DFT results

Pb6STe5 [C2/m], biaxial ε∥ = +1%, (010) plane | r²SCAN | electron effective mass m* 0.16 m₀
MoSe2 [P-6m2], at 0.5 GPa | r2SCAN+D3(BJ) | electron effective mass m* 0.66 m₀; vs experiment: MoSe2 (P63/mmc): electron mass 0.8 m_e (monolayer)
CTe2 [Pbcn] | GLLB-SC (remark: doubtful) | electron effective mass m* 0.82 m₀
Hg2MgS3 [Cc] | LDA | electron effective mass m* 0.10 m₀